{"compound": "adsorbate-free Si(001)-(2×1) surface whose three outermost layers are germanium", "system": "reaction BH3(g) → BH2* + H* (dissociative adsorption) at the two atoms of one dimer (bare Ge and bare Ge), 2.36 nm² simulation cell", "method": "RPBE//r2SCAN+rVV10", "remark": "not checked against measurements", "adsorption energy before reaction (negative if bound) [eV]": -0.84, "E(product) − E(separated reactants) [eV]": -0.78}